PBEsol on HSE06 geometries run on h-BN [P63/mmc], nearest-neighbor C_B–Be_B pair, at the measured lattice, charge -1, spin 1/2, about Cs symmetry, nucleus: B with 3 N at 1.40 to 1.48 Å, 2.54 Å from the atom with the most spin finished: a_iso(¹¹B) = 2.67 MHz, ¹¹B anisotropic hyperfine constant b (A∥ = a + 2b) = 2.85 MHz, e²qQ/h for ¹¹B = 3.05 MHz, spin-up minus spin-down electron count in the atom's Voronoi cell = 0.045 electrons